| Compound | Symmetry | System | Theory | Remark | Result | lab value |
|---|---|---|---|---|---|---|
| monoclinic BaBe2(BO3)(PO4) | Pc | treated as non-magnetic | r²SCAN | - | volume 10.9 Å³/atom | - |
| orthorhombic Cs2MnO4 (caesium manganate) | Pnma | double counting: following, kelvin: 600 | PBEsol+DMFT at 600 K | - | magnetic ions' share of the states at the poorer edge of that gap 0.0 % | - |
| orthorhombic MgAlSbSe | Pmn21 | - | HSE | - | calculated band gap 1.97 eV | - |
| TmAgP2Se6 | P-31c | - | r2SCAN+rVV10 | 4f moments left out | magnetic moment 0.00 μB/atom | - |
| CsCl-type HoCd | - | - | r²SCAN | 4f moments left out | magnetic moment 0.00 μB/atom | - |
| tetragonal LiAuF4 (lithium tetrafluoroaurate) | P42/m | - | HSE | - | calculated band gap 4.84 eV | - |
| Rb2Ti2O5 | C2/m | - | GGA-PBE | - | volume 17.1 Å³/atom | - |
| tetragonal LaSeBr | P4/nmm | - | DD-r2SCANH with spin-orbit coupling | - | excess of the least direct gap over the band gap by DD-r2SCANH 0.16 eV | - |
| hexagonal Li4Be3Ge2O9 | P63cm | - | r2SCANh | - | calculated band gap 7.15 eV | - |
| TiMn5Cu3Sn | Cm | - | r2SCAN+rVV10 | - | largest atomic moment 3.74 μB | - |
| triclinic As3S6I | P-1 | - | r2SCAN+D4 | - | magnetic moment 0.00 μB/atom | - |
| triclinic S8O (cyclooctasulfur monoxide) | P-1 | - | rev-vdW-DF2 | - | density 2.09 g/cm³; energy above competing phases 61 meV/atom | S8O (Pca21): density 2.13 g/cm³ |
| rhombohedral Sr2HfTiO6 | R32 | - | r²SCAN | - | density 6.44 g/cm³; energy above competing phases 17 meV/atom; cohesive energy 6.70 eV/atom | - |
| tetragonal VTcI6 | P42/m | element: V | PBEsol+U+V (U and V by linear response) | - | largest moment of an atom by PBEsol+U+V 2.63 μB | - |
| triclinic AgPdF6 | P-1 | - | GGA-PBE | - | formation energy -1.23 eV/atom | - |
| rhombohedral Li2HgO2 | R-3m | - | r²SCAN | - | calculated least direct gap 2.94 eV | - |